Relaxed structures from a DFT study of Au at the coincidence interface of Cu(111) with Al-terminated α-Al2O3(0001)

They can include metastable forms and reference structures, such as a clean host or a free molecule. Learned potentials proposed many of the starting structures, and made any amorphous part.

A periodic cell (Al32AuCu94O48), relaxed in r2SCAN with the first 29 atoms held:
175
Lattice="8.8491 2.1896 0 -6.3208 6.5688 0 0 0 25.072" pbc="T T T"
O 0.329 1.472 20.946
O -5.209 5.547 20.946
O 1.09 8.306 20.946
O -2.054 2.278 20.986
O 4.766 2.576 20.965
O 2.378 3.343 20.965
O -0.176 3.919 20.971
O -2.837 4.761 20.971
O 4.236 5.027 20.965
O 1.584 5.838 20.986
O -0.777 6.645 20.971
O -3.319 7.209 20.986
Al 1.89 1.812 21.514
Al 6.335 2.918 21.514
Al -1.263 5.108 21.515
Al 3.155 6.215 21.514
Cu -2.489 2.88 23.58
Cu 0.013 2.957 23.582
Cu -3.765 5.079 23.582
Cu 1.279 5.161 23.58
Cu -2.58 7.284 23.58
Cu -0.038 7.289 23.582
Cu 2.517 2.939 23.73
Cu 5.046 2.898 23.73
Cu 3.817 5.109 23.73
Cu 1.235 0.764 23.788
Cu 7.571 2.875 23.788
Cu 2.574 7.307 23.788
Cu -1.263 5.108 23.91
Cu -1.235 2.227 0.638
Cu -3.762 6.555 0.64
Cu 1.25 6.578 0.643
Cu 0.013 0.01 0.724
Cu 1.262 2.217 0.68
Cu 3.791 2.194 0.656
Cu 6.327 2.177 0.683
Cu -2.545 4.352 0.681
Cu 0.063 4.383 0.676
Cu 2.546 4.406 0.654
Cu 5.086 4.379 0.652
Cu -1.266 6.624 0.676
Cu 3.832 6.586 0.678
Cu 0.025 1.484 2.731
Cu 2.548 1.47 2.705
Cu 5.075 1.487 2.733
Cu -1.234 3.674 2.708
Cu 1.303 3.669 2.728
Cu 3.82 3.668 2.707
Cu 6.355 3.666 2.704
Cu 5.077 5.846 2.729
Cu -5.026 5.854 2.729
Cu -2.5 5.852 2.709
Cu 0.019 5.858 2.711
Cu 2.552 5.865 2.704
Cu 1.284 8.043 2.733
Cu 1.299 0.756 4.781
Cu -2.487 2.946 4.767
Cu 2.567 2.947 4.771
Cu 0.031 2.951 4.77
Cu 5.092 2.95 4.777
Cu 7.619 2.95 4.785
Cu -3.757 5.139 4.771
Cu -1.229 5.14 4.776
Cu 1.3 5.145 4.769
Cu 3.829 5.136 4.771
Cu -2.5 7.324 4.773
Cu 0.035 7.324 4.779
Cu 2.56 7.326 4.786
Cu 0.041 0.037 6.841
Cu 1.304 2.228 6.819
Cu 3.824 2.227 6.831
Cu 6.366 2.225 6.834
Cu -2.491 4.425 6.816
Cu 0.042 4.418 6.818
Cu 2.588 4.434 6.818
Cu 5.116 4.409 6.828
Cu -3.753 6.608 6.848
Cu -1.219 6.611 6.829
Cu 3.838 6.61 6.828
Cu -1.222 2.228 6.851
Cu 1.31 6.604 6.858
Cu 1.373 3.733 8.812
Cu 0.06 1.479 8.884
Cu 2.562 1.498 8.919
Cu 5.076 1.52 8.866
Cu -1.264 3.724 8.863
Cu 3.866 3.701 8.867
Cu 6.393 3.673 8.94
Cu -5.021 5.881 8.897
Cu -2.455 5.91 8.886
Cu 0.051 5.857 8.89
Cu 2.601 5.912 8.94
Cu 5.113 5.852 8.854
Cu 1.325 8.079 8.908
Cu -3.717 5.078 10.793
Cu -0.022 7.386 10.806
Cu 2.652 2.996 10.91
Au 0.139 3.078 10.934
Cu 5.118 2.948 10.97
Cu 3.894 5.165 10.976
Cu 1.329 0.719 11.052
Cu 7.655 2.913 11.074
Cu -2.509 2.953 11.072
Cu -1.248 5.255 11.066
Cu 1.387 5.262 11.06
Cu -2.498 7.367 11.082
Cu 2.598 7.383 11.114
Cu -3.786 6.065 12.838
Cu 0.815 6.843 12.85
Cu -0.954 2.333 12.914
Cu 3.812 3.656 12.861
Al 2.53 8.737 13.646
Al 1.241 4.332 13.653
Al 5.646 5.488 13.655
Al -1.882 7.663 13.653
O 3.362 2.265 14.348
O 0.742 2.836 14.338
O -4.251 4.488 14.313
O 2.798 4.694 14.341
O 0.196 5.533 14.342
O -0.325 7.983 14.316
O -1.062 1.125 14.416
O -1.646 3.597 14.37
O 5.194 3.966 14.362
O -2.386 6.156 14.355
O -4.785 6.903 14.369
O 2.042 7.244 14.382
Al 1.886 1.829 15.299
Al 6.298 2.895 15.314
Al -1.272 5.098 15.296
Al 3.163 6.189 15.298
Al -0.639 2.544 15.649
Al 3.783 3.64 15.635
Al -3.799 5.835 15.631
Al 0.628 6.92 15.633
O 2.874 0.8 16.549
O 4.934 2.568 16.549
O 2.283 3.182 16.549
O -2.647 4.763 16.547
O 4.141 5.175 16.543
O 1.782 5.852 16.549
O -0.877 6.462 16.545
O 3.551 7.556 16.549
O 0.518 1.48 16.559
O 7.289 1.882 16.56
O -0.289 4.082 16.551
O 6.705 4.267 16.561
Al 1.26 4.374 17.468
Al 5.685 5.468 17.466
Al -1.903 7.654 17.466
Al 2.523 8.749 17.46
Al 1.893 1.819 17.91
Al 6.317 2.914 17.915
Al -1.267 5.104 17.91
Al 3.158 6.198 17.908
O -0.978 1.034 18.763
O 3.447 2.126 18.769
O 0.851 3.015 18.763
O -1.779 3.608 18.769
O 5.275 4.108 18.77
O -4.136 4.317 18.761
O 2.647 4.701 18.768
O 0.286 5.41 18.769
O -2.307 6.297 18.768
O -4.934 6.889 18.761
O 2.115 7.388 18.761
O -0.516 7.982 18.763
Al -0.636 2.553 19.802
Al 3.791 3.647 19.812
Al -3.791 5.839 19.802
Al 0.633 6.928 19.803
Al 4.431 1.099 20.041
Al 1.266 4.369 20.041
Al 5.681 5.475 20.041
Al -6.32 6.567 20.026

A periodic cell (Al32AuCu94O48), relaxed in r2SCAN with the first 29 atoms held:
175
Lattice="8.8491 2.1896 0 -6.3208 6.5688 0 0 0 25.072" pbc="T T T"
O 0.329 1.472 20.946
O -5.209 5.547 20.946
O 1.09 8.306 20.946
O -2.054 2.278 20.986
O 4.766 2.576 20.965
O 2.378 3.343 20.965
O -0.176 3.919 20.971
O -2.837 4.761 20.971
O 4.236 5.027 20.965
O 1.584 5.838 20.986
O -0.777 6.645 20.971
O -3.319 7.209 20.986
Al 1.89 1.812 21.514
Al 6.335 2.918 21.514
Al -1.263 5.108 21.515
Al 3.155 6.215 21.514
Cu -2.489 2.88 23.58
Cu 0.013 2.957 23.582
Cu -3.765 5.079 23.582
Cu 1.279 5.161 23.58
Cu -2.58 7.284 23.58
Cu -0.038 7.289 23.582
Cu 2.517 2.939 23.73
Cu 5.046 2.898 23.73
Cu 3.817 5.109 23.73
Cu 1.235 0.764 23.788
Cu 7.571 2.875 23.788
Cu 2.574 7.307 23.788
Cu -1.263 5.108 23.91
Cu -1.248 2.213 0.631
Cu 3.776 2.18 0.644
Cu 2.532 4.395 0.644
Cu 5.073 4.365 0.644
Cu -3.776 6.54 0.631
Cu 1.236 6.566 0.632
Cu 1.248 2.206 0.672
Cu 6.315 2.162 0.672
Cu -2.558 4.338 0.667
Cu 0.051 4.369 0.667
Cu -6.319 6.567 0.717
Cu -1.281 6.613 0.668
Cu 3.819 6.573 0.672
Cu 2.52 1.444 2.687
Cu 0 1.46 2.719
Cu 5.046 1.463 2.712
Cu -1.259 3.648 2.691
Cu 1.277 3.647 2.713
Cu 3.792 3.642 2.686
Cu 6.332 3.639 2.688
Cu -5.052 5.828 2.718
Cu -2.527 5.824 2.69
Cu -0.008 5.835 2.691
Cu 2.525 5.843 2.687
Cu 5.053 5.818 2.712
Cu 1.258 8.019 2.717
Cu -2.519 2.907 4.742
Cu -0.002 2.916 4.748
Cu 2.527 2.91 4.743
Cu 5.053 2.914 4.743
Cu -3.792 5.097 4.749
Cu -1.267 5.101 4.747
Cu 1.259 5.115 4.743
Cu 3.787 5.099 4.742
Cu -2.541 7.282 4.742
Cu -0.008 7.291 4.748
Cu 1.262 0.717 4.766
Cu 7.586 2.915 4.767
Cu 2.52 7.293 4.766
Cu -1.254 2.187 6.825
Cu 1.259 2.178 6.793
Cu 3.775 2.169 6.778
Cu 6.316 2.183 6.793
Cu -2.528 4.371 6.788
Cu -0.009 4.373 6.789
Cu 2.519 4.385 6.78
Cu 5.066 4.366 6.779
Cu -3.802 6.542 6.824
Cu -1.272 6.554 6.788
Cu 1.243 6.572 6.823
Cu 3.784 6.56 6.791
Cu 2.523 8.749 6.833
Cu 5.029 1.432 8.797
Cu 3.786 3.635 8.771
Cu 1.258 3.661 8.799
Cu 5.072 5.815 8.796
Cu 0.02 1.436 8.889
Cu 2.507 1.405 8.86
Cu 6.355 3.644 8.861
Cu -1.296 3.659 8.866
Cu -5.085 5.806 8.891
Cu -2.503 5.834 8.866
Cu -0.015 5.791 8.865
Cu 2.491 5.859 8.855
Cu 1.252 8.043 8.891
Cu 3.801 5.168 10.744
Cu 5.101 2.85 10.753
Cu 2.455 2.883 10.754
Cu 0.029 2.969 10.79
Cu -3.761 5.033 10.794
Cu -0.079 7.279 10.791
Cu -2.53 2.891 11.043
Cu 1.266 5.107 11.044
Cu -2.549 7.283 11.038
Cu 1.239 0.681 11.055
Cu 7.617 2.907 11.055
Cu -1.271 5.092 11.059
Cu 2.5 7.318 11.051
Au 3.79 3.651 12.632
Cu -0.844 2.44 12.832
Cu -3.778 6.067 12.833
Cu 0.826 6.799 12.833
Al 2.53 8.755 13.643
Al -3.171 3.294 13.688
Al 1.26 4.359 13.688
Al -1.878 7.665 13.686
O 0.763 2.836 14.308
O -4.242 4.486 14.307
O -0.311 7.996 14.307
O -1.064 1.161 14.369
O 3.388 2.243 14.437
O -1.61 3.616 14.36
O 5.212 3.998 14.438
O 2.78 4.7 14.439
O 0.202 5.55 14.362
O -2.38 6.153 14.361
O -4.779 6.907 14.369
O 2.054 7.25 14.367
Al 1.886 1.83 15.316
Al 6.321 2.902 15.316
Al -1.263 5.106 15.308
Al 3.174 6.208 15.316
Al -0.635 2.551 15.633
Al -3.791 5.842 15.633
Al 0.637 6.928 15.633
Al 3.794 3.647 15.667
O -0.278 4.085 16.549
O -2.64 4.765 16.548
O -0.871 6.47 16.549
O 2.872 0.796 16.568
O 0.516 1.486 16.551
O 7.304 1.89 16.551
O 4.952 2.572 16.572
O 2.283 3.181 16.572
O 6.723 4.275 16.568
O 4.145 5.188 16.572
O 1.785 5.87 16.568
O 3.56 7.566 16.55
Al -3.154 3.281 17.473
Al 1.264 4.382 17.473
Al -6.32 6.567 17.461
Al -1.899 7.658 17.473
Al 1.897 1.826 17.917
Al 6.32 2.917 17.918
Al -1.263 5.107 17.913
Al 3.164 6.201 17.918
O -0.975 1.036 18.764
O 3.451 2.128 18.777
O 0.851 3.017 18.768
O -1.775 3.612 18.772
O 5.281 4.111 18.777
O -4.13 4.323 18.768
O 2.649 4.705 18.777
O 0.288 5.412 18.772
O -2.303 6.299 18.773
O -4.933 6.894 18.764
O 2.119 7.393 18.764
O -0.509 7.983 18.768
Al -0.635 2.553 19.803
Al 3.793 3.648 19.813
Al -3.79 5.841 19.803
Al 0.635 6.93 19.803
Al 4.433 1.099 20.042
Al 1.266 4.369 20.042
Al 5.681 5.477 20.042
Al -6.32 6.568 20.026

A slab (Al32AuCu94O48), relaxed in r2SCAN with the first 29 atoms held:
175
Lattice="8.8491 2.1896 0 -6.3208 6.5688 0 0 0 36.88" pbc="T T F"
O 0.33 1.472 13.375
O -2.054 2.278 13.415
O 4.767 2.576 13.393
O 2.378 3.343 13.393
O -0.175 3.919 13.4
O -2.837 4.761 13.4
O 4.237 5.027 13.393
O -5.208 5.547 13.375
O 1.584 5.838 13.415
O -0.777 6.645 13.4
O -3.318 7.209 13.415
O 1.09 8.306 13.375
Al 1.89 1.812 13.943
Al 6.336 2.918 13.943
Al -1.263 5.108 13.944
Al 3.155 6.215 13.943
Cu -2.489 2.88 16.008
Cu 0.013 2.957 16.011
Cu -3.764 5.079 16.011
Cu 1.28 5.161 16.008
Cu -2.579 7.284 16.008
Cu -0.038 7.289 16.011
Cu 1.235 0.764 16.216
Cu 2.517 2.939 16.158
Cu 5.047 2.898 16.158
Cu 7.571 2.875 16.216
Cu 3.818 5.109 16.158
Cu 2.575 7.307 16.216
Cu -1.263 5.108 16.338
Al -3.159 3.283 6.5
Al 1.266 4.379 6.5
Al -6.319 6.568 6.5
Al -1.895 7.663 6.5
O -1.109 1.205 6.766
O 3.316 2.299 6.766
O 0.777 2.815 6.766
O -1.56 3.643 6.767
O 5.201 3.909 6.766
O -4.268 4.489 6.766
O 2.864 4.737 6.766
O 0.155 5.583 6.767
O -2.383 6.099 6.767
O -4.721 6.927 6.766
O 2.041 7.194 6.766
O -0.297 8.021 6.766
Al 1.898 1.824 7.717
Al 6.322 2.919 7.717
Al -1.263 5.108 7.72
Al 3.162 6.203 7.717
Al -0.631 2.554 7.954
Al 3.794 3.649 7.954
Al -3.791 5.838 7.954
Al 0.633 6.933 7.954
O 2.886 0.793 8.974
O 0.511 1.485 8.972
O 7.309 1.888 8.972
O 4.935 2.58 8.975
O 2.298 3.195 8.975
O -0.276 4.077 8.976
O 6.721 4.29 8.974
O -2.649 4.77 8.976
O 4.149 5.171 8.975
O 1.775 5.863 8.974
O -0.863 6.478 8.976
O 3.561 7.573 8.972
Al -3.159 3.284 9.879
Al 1.265 4.378 9.879
Al -6.319 6.568 9.873
Al -1.894 7.663 9.879
Al 1.899 1.825 10.303
Al 6.32 2.919 10.303
Al -1.263 5.108 10.305
Al 3.162 6.201 10.303
O -0.982 1.035 11.194
O 3.445 2.126 11.203
O 0.86 3.013 11.196
O -1.775 3.619 11.204
O 5.287 4.108 11.203
O -4.139 4.317 11.196
O 2.65 4.712 11.203
O 0.284 5.409 11.204
O -2.297 6.297 11.204
O -4.931 6.902 11.194
O 2.124 7.388 11.194
O -0.51 7.995 11.196
Al -0.633 2.554 12.204
Al 3.794 3.649 12.213
Al -3.79 5.84 12.204
Al 0.635 6.931 12.204
Al -6.319 6.568 12.437
Al 4.432 1.099 12.451
Al 1.267 4.37 12.451
Al 5.683 5.476 12.451
Cu -1.25 2.213 18.143
Cu -3.774 6.54 18.142
Cu 1.236 6.563 18.143
Cu 1.248 2.203 18.186
Cu 3.778 2.179 18.158
Cu 6.316 2.163 18.186
Cu -2.558 4.338 18.185
Cu 0.048 4.368 18.185
Cu 2.533 4.393 18.16
Cu 5.071 4.363 18.159
Cu -1.279 6.609 18.187
Cu 3.816 6.572 18.186
Cu 2.53 8.755 18.234
Cu 2.523 1.441 20.214
Cu -0.002 1.459 20.245
Cu 5.048 1.46 20.243
Cu -1.262 3.645 20.225
Cu 1.276 3.641 20.242
Cu 3.792 3.639 20.223
Cu 6.33 3.64 20.215
Cu -5.05 5.827 20.246
Cu -2.528 5.823 20.225
Cu -0.007 5.829 20.226
Cu 2.521 5.837 20.215
Cu 5.05 5.817 20.241
Cu 1.258 8.013 20.244
Cu 1.26 0.72 22.302
Cu -2.53 2.907 22.292
Cu -0.004 2.915 22.294
Cu 2.527 2.904 22.291
Cu 5.056 2.914 22.293
Cu 7.58 2.909 22.301
Cu -3.793 5.093 22.296
Cu -1.27 5.097 22.304
Cu 1.258 5.103 22.295
Cu 3.781 5.098 22.292
Cu -2.537 7.284 22.293
Cu -0.009 7.284 22.294
Cu 2.523 7.285 22.303
Cu 3.789 2.179 24.35
Cu -1.266 2.179 24.361
Cu 1.253 2.184 24.358
Cu 6.314 2.171 24.357
Cu -2.538 4.361 24.369
Cu -0.007 4.369 24.368
Cu 2.517 4.365 24.356
Cu 5.045 4.371 24.354
Cu -3.804 6.548 24.359
Cu -1.274 6.555 24.366
Cu 1.252 6.56 24.368
Cu 3.787 6.555 24.363
Cu 2.521 8.745 24.367
Cu -0.005 1.441 26.43
Cu 2.52 1.439 26.387
Cu 5.051 1.44 26.42
Cu -1.271 3.623 26.427
Cu 1.249 3.631 26.434
Cu 3.782 3.633 26.419
Cu 6.309 3.628 26.397
Cu -5.071 5.818 26.437
Cu -2.543 5.815 26.418
Cu -0.009 5.825 26.433
Cu 2.517 5.819 26.414
Cu 5.044 5.822 26.436
Cu 1.256 8.012 26.439
Cu 2.487 2.894 28.442
Cu 1.246 0.709 28.488
Cu -2.524 2.922 28.472
Cu -0.03 2.883 28.512
Cu 5.048 2.856 28.456
Cu 7.586 2.897 28.485
Cu -3.792 5.115 28.503
Cu -1.279 5.083 28.463
Cu 1.212 5.079 28.474
Cu 3.815 5.115 28.465
Cu -2.516 7.246 28.451
Cu 0.004 7.273 28.506
Cu 2.522 7.31 28.491
Cu 2.62 1.476 30.334
Cu 6.229 3.641 30.342
Cu 3.793 3.604 30.402
Au 2.485 5.786 30.546

A slab (Al32AuCu94O48), relaxed in r2SCAN with the first 29 atoms held:
175
Lattice="8.8491 2.1896 0 -6.3208 6.5688 0 0 0 36.88" pbc="T T F"
O 0.33 1.472 13.375
O -2.054 2.278 13.415
O 4.767 2.576 13.393
O 2.378 3.343 13.393
O -0.175 3.919 13.4
O -2.837 4.761 13.4
O 4.237 5.027 13.393
O -5.208 5.547 13.375
O 1.584 5.838 13.415
O -0.777 6.645 13.4
O -3.318 7.209 13.415
O 1.09 8.306 13.375
Al 1.89 1.812 13.943
Al 6.336 2.918 13.943
Al -1.263 5.108 13.944
Al 3.155 6.215 13.943
Cu -2.489 2.88 16.008
Cu 0.013 2.957 16.011
Cu -3.764 5.079 16.011
Cu 1.28 5.161 16.008
Cu -2.579 7.284 16.008
Cu -0.038 7.289 16.011
Cu 1.235 0.764 16.216
Cu 2.517 2.939 16.158
Cu 5.047 2.898 16.158
Cu 7.571 2.875 16.216
Cu 3.818 5.109 16.158
Cu 2.575 7.307 16.216
Cu -1.263 5.108 16.338
Al -3.159 3.283 6.499
Al 1.266 4.379 6.499
Al -6.319 6.568 6.5
Al -1.895 7.663 6.499
O -1.109 1.205 6.765
O 3.316 2.299 6.766
O 0.777 2.816 6.766
O -1.561 3.643 6.767
O 5.201 3.909 6.766
O -4.268 4.488 6.766
O 2.864 4.737 6.766
O 0.155 5.583 6.767
O -2.383 6.099 6.767
O -4.72 6.927 6.765
O 2.041 7.194 6.765
O -0.297 8.021 6.766
Al 1.898 1.824 7.717
Al 6.322 2.918 7.717
Al -1.263 5.108 7.719
Al 3.162 6.203 7.717
Al -0.631 2.554 7.954
Al 3.794 3.649 7.954
Al -3.791 5.838 7.954
Al 0.633 6.933 7.954
O 2.886 0.793 8.974
O 0.511 1.485 8.971
O 7.309 1.888 8.971
O 4.935 2.58 8.975
O 2.298 3.195 8.975
O -0.277 4.077 8.976
O 6.721 4.29 8.974
O -2.649 4.77 8.976
O 4.149 5.171 8.975
O 1.775 5.863 8.973
O -0.863 6.478 8.976
O 3.562 7.573 8.971
Al -3.159 3.284 9.878
Al 1.265 4.378 9.878
Al -6.319 6.568 9.872
Al -1.894 7.663 9.878
Al 1.899 1.825 10.302
Al 6.32 2.919 10.303
Al -1.263 5.108 10.305
Al 3.162 6.201 10.303
O -0.982 1.035 11.193
O 3.445 2.126 11.203
O 0.86 3.013 11.195
O -1.776 3.619 11.204
O 5.287 4.108 11.203
O -4.139 4.317 11.196
O 2.65 4.712 11.203
O 0.284 5.409 11.204
O -2.297 6.297 11.204
O -4.931 6.902 11.194
O 2.124 7.388 11.194
O -0.51 7.995 11.196
Al -0.633 2.554 12.204
Al 3.794 3.648 12.213
Al -3.79 5.84 12.204
Al 0.634 6.931 12.204
Al -6.319 6.568 12.437
Al 4.433 1.099 12.451
Al 1.267 4.37 12.451
Al 5.683 5.476 12.451
Cu -1.25 2.21 18.144
Cu -3.776 6.537 18.141
Cu 1.234 6.561 18.143
Cu 1.247 2.201 18.183
Cu 3.776 2.176 18.158
Cu 6.315 2.161 18.186
Cu -2.558 4.335 18.184
Cu 0.046 4.366 18.184
Cu 2.531 4.39 18.157
Cu 5.071 4.362 18.16
Cu -1.281 6.606 18.187
Cu 3.815 6.568 18.185
Cu 2.528 8.752 18.234
Cu 2.518 1.436 20.212
Cu -0.004 1.452 20.244
Cu 5.046 1.456 20.244
Cu -1.264 3.641 20.225
Cu 1.275 3.636 20.238
Cu 3.791 3.634 20.216
Cu 6.329 3.636 20.216
Cu -5.051 5.819 20.246
Cu -2.531 5.817 20.225
Cu -0.011 5.824 20.226
Cu 2.519 5.833 20.214
Cu 5.049 5.814 20.244
Cu 1.255 8.008 20.247
Cu 1.257 0.706 22.302
Cu -2.531 2.903 22.295
Cu -0.005 2.907 22.287
Cu 2.526 2.897 22.286
Cu 5.052 2.908 22.292
Cu 7.578 2.902 22.301
Cu -3.794 5.087 22.308
Cu -1.277 5.091 22.307
Cu 1.254 5.097 22.289
Cu 3.78 5.09 22.285
Cu -2.543 7.277 22.286
Cu -0.016 7.275 22.299
Cu 2.521 7.278 22.305
Cu 1.251 2.163 24.341
Cu 3.783 2.166 24.346
Cu 2.516 4.356 24.342
Cu -1.262 2.177 24.355
Cu 6.308 2.159 24.353
Cu -2.541 4.353 24.396
Cu -0.017 4.361 24.353
Cu 5.045 4.365 24.351
Cu -3.804 6.539 24.376
Cu -1.296 6.55 24.367
Cu 3.787 6.536 24.361
Cu 1.253 6.551 24.366
Cu 2.511 8.736 24.374
Cu -0.01 1.446 26.436
Cu 2.51 1.428 26.4
Cu 5.03 1.427 26.422
Cu 1.232 3.612 26.38
Cu 3.78 3.624 26.399
Cu 6.334 3.626 26.367
Cu -5.078 5.779 26.408
Cu -0.04 5.829 26.387
Cu 2.529 5.793 26.412
Cu -1.256 3.621 26.458
Cu -2.557 5.808 26.472
Cu 5.034 5.785 26.466
Cu 1.247 8.002 26.451
Cu 1.186 5.131 28.347
Cu 1.185 0.601 28.42
Cu 2.472 2.935 28.378
Cu 5.133 2.913 28.366
Cu -2.507 2.913 28.468
Cu 7.613 2.883 28.513
Cu -3.837 5.011 28.508
Cu -1.265 5.055 28.509
Cu 2.509 7.212 28.489
Cu 0.011 7.277 28.508
Cu 3.767 5.036 28.648
Cu 0.008 2.879 28.671
Au -2.571 7.258 28.883
Cu 6.224 3.655 30.339
Cu 1.918 4.247 30.349
Cu 1.687 1.853 30.359
Cu 3.908 2.929 30.383

A slab (Al32AuCu95O48), relaxed in r2SCAN with the first 29 atoms held:
176
Lattice="8.8491 2.1896 0 -6.3208 6.5688 0 0 0 36.88" pbc="T T F"
O 0.33 1.472 13.375
O -2.054 2.278 13.415
O 4.767 2.576 13.393
O 2.378 3.343 13.393
O -0.175 3.919 13.4
O -2.837 4.761 13.4
O 4.237 5.027 13.393
O -5.208 5.547 13.375
O 1.584 5.838 13.415
O -0.777 6.645 13.4
O -3.318 7.209 13.415
O 1.09 8.306 13.375
Al 1.89 1.812 13.943
Al 6.336 2.918 13.943
Al -1.263 5.108 13.944
Al 3.155 6.215 13.943
Cu -2.489 2.88 16.008
Cu 0.013 2.957 16.011
Cu -3.764 5.079 16.011
Cu 1.28 5.161 16.008
Cu -2.579 7.284 16.008
Cu -0.038 7.289 16.011
Cu 1.235 0.764 16.216
Cu 2.517 2.939 16.158
Cu 5.047 2.898 16.158
Cu 7.571 2.875 16.216
Cu 3.818 5.109 16.158
Cu 2.575 7.307 16.216
Cu -1.263 5.108 16.338
Al -3.159 3.283 6.5
Al 1.266 4.379 6.5
Al -6.319 6.568 6.5
Al -1.895 7.663 6.5
O -1.109 1.205 6.766
O 3.316 2.299 6.767
O 0.777 2.815 6.767
O -1.56 3.643 6.768
O 5.201 3.91 6.767
O -4.268 4.488 6.767
O 2.864 4.737 6.767
O 0.155 5.583 6.768
O -2.383 6.099 6.768
O -4.721 6.927 6.766
O 2.041 7.194 6.766
O -0.297 8.021 6.767
Al 1.898 1.824 7.718
Al 6.322 2.919 7.718
Al -1.263 5.108 7.72
Al 3.162 6.203 7.718
Al -0.631 2.554 7.954
Al 3.794 3.649 7.955
Al -3.791 5.838 7.954
Al 0.633 6.933 7.954
O 2.886 0.793 8.974
O 0.511 1.485 8.972
O 7.309 1.888 8.972
O 4.935 2.58 8.975
O 2.298 3.195 8.975
O -0.276 4.077 8.976
O 6.721 4.29 8.974
O -2.649 4.77 8.976
O 4.149 5.171 8.975
O 1.775 5.863 8.974
O -0.863 6.478 8.976
O 3.562 7.573 8.972
Al -3.159 3.284 9.879
Al 1.265 4.378 9.879
Al -6.319 6.568 9.873
Al -1.894 7.663 9.879
Al 1.899 1.825 10.303
Al 6.32 2.919 10.303
Al -1.263 5.108 10.306
Al 3.162 6.201 10.303
O -0.982 1.035 11.194
O 3.445 2.126 11.204
O 0.86 3.013 11.196
O -1.775 3.619 11.205
O 5.287 4.108 11.203
O -4.139 4.317 11.196
O 2.65 4.712 11.203
O 0.284 5.409 11.204
O -2.297 6.297 11.204
O -4.931 6.902 11.194
O 2.124 7.388 11.194
O -0.51 7.995 11.196
Al -0.633 2.554 12.204
Al 3.794 3.649 12.213
Al -3.79 5.84 12.204
Al 0.635 6.931 12.204
Al -6.319 6.568 12.437
Al 4.433 1.099 12.451
Al 1.266 4.37 12.451
Al 5.683 5.476 12.451
Cu -1.251 2.212 18.143
Cu -3.775 6.538 18.143
Cu 1.235 6.561 18.142
Cu 1.248 2.201 18.185
Cu 3.777 2.178 18.158
Cu 6.315 2.161 18.185
Cu -2.558 4.336 18.184
Cu 0.047 4.367 18.186
Cu 2.532 4.391 18.159
Cu 5.069 4.362 18.16
Cu -1.281 6.607 18.186
Cu 3.815 6.57 18.185
Cu 2.529 8.754 18.234
Cu 2.521 1.439 20.213
Cu -0.005 1.457 20.246
Cu 5.046 1.457 20.242
Cu -1.264 3.642 20.227
Cu 1.275 3.637 20.243
Cu 3.789 3.636 20.221
Cu 6.329 3.637 20.213
Cu -5.051 5.823 20.244
Cu -2.529 5.819 20.225
Cu -0.01 5.827 20.225
Cu 2.52 5.834 20.215
Cu 5.048 5.814 20.242
Cu 1.256 8.011 20.243
Cu 1.259 0.715 22.298
Cu -2.533 2.901 22.292
Cu -0.007 2.911 22.299
Cu 2.524 2.898 22.294
Cu 5.052 2.91 22.289
Cu 7.577 2.905 22.3
Cu -3.796 5.089 22.298
Cu -1.271 5.092 22.305
Cu 1.254 5.098 22.29
Cu 3.779 5.092 22.293
Cu -2.539 7.277 22.288
Cu -0.012 7.281 22.295
Cu 2.519 7.281 22.299
Cu 3.788 2.167 24.345
Cu -1.271 2.17 24.366
Cu 1.247 2.174 24.358
Cu 6.308 2.169 24.355
Cu -2.539 4.354 24.367
Cu -0.013 4.364 24.375
Cu 2.51 4.36 24.352
Cu 5.043 4.363 24.356
Cu -3.805 6.544 24.361
Cu -1.277 6.55 24.365
Cu 3.782 6.55 24.359
Cu 1.248 6.552 24.363
Cu 2.519 8.739 24.361
Cu -0.01 1.428 26.436
Cu 2.515 1.436 26.392
Cu 5.045 1.429 26.426
Cu -1.28 3.612 26.433
Cu 1.244 3.623 26.426
Cu 3.771 3.62 26.399
Cu 6.302 3.619 26.412
Cu -5.071 5.812 26.432
Cu -2.545 5.806 26.417
Cu -0.011 5.818 26.438
Cu 2.513 5.812 26.409
Cu 5.043 5.813 26.429
Cu 1.248 8.006 26.423
Cu 5.016 2.861 28.445
Cu 1.249 0.698 28.494
Cu -2.541 2.903 28.506
Cu -0.028 2.893 28.5
Cu 2.471 2.896 28.453
Cu 7.578 2.92 28.474
Cu -3.793 5.089 28.504
Cu -1.286 5.063 28.464
Cu 1.233 5.065 28.493
Cu 3.81 5.095 28.459
Cu -2.543 7.231 28.453
Cu -0.036 7.241 28.498
Cu 2.547 7.267 28.457
Cu 2.604 1.483 30.346
Cu 6.185 3.536 30.401
Cu 3.744 3.639 30.387
Cu 2.561 5.777 30.398
Au 1.289 7.985 30.576
